DFT results

vdW-DF-cx predicts that ZnSiPAs (space group #160) ((0001)-plane biaxial strain: -3%, cell clamped out of plane) has a density of states at the Fermi level of 0.319 states/eV per atom, a mean Fermi velocity of 4.845 10⁵ m/s, an energy relative to the unstrained cell of 20.38 meV/atom and a mean in-plane stress, positive in tension of -5.550 GPa.